First-principles data

With r²SCAN, we obtain for Cu at the Σ5 (210)[001] symmetric tilt grain boundary in bcc W (1.11 solute atoms per nm²) (remark: this method missed its lab check) a segregation energy from its most stable site in bulk W (negative if bound) (most stable site) of -1.68 eV.